Computed values

crystal  case  method  remark  result
Nb4 adsorbed on single-layer 1T-PtSe2  lowest flat-lying form  r2SCAN+rVV10  the flat form isn't level  minimum Nb–Nb distance within the cluster 2.61 Å; d_min(Se_surf) 2.48 Å; Q_Bader of the cluster 2.88 e; net spin magnetisation of the cluster by Hirshfeld partitioning 1.9 μ_B; cluster–support adhesion energy, E_adh (gas-phase cluster fixed in the adsorbed geometry as reference, positive for binding) 7.43 eV
a 5-atom Nb cluster on monolayer MoTe2  lowest flat-lying form  r2SCAN+rVV10  the flat form isn't level  minimum Nb–Nb distance within the cluster 2.30 Å; d_min(Te_surf) 2.69 Å; Q_Bader of the cluster 1.26 e; net spin magnetisation of the cluster by Hirshfeld partitioning 0.9 μ_B; cluster–support adhesion energy, E_adh (gas-phase cluster fixed in the adsorbed geometry as reference, positive for binding) 4.94 eV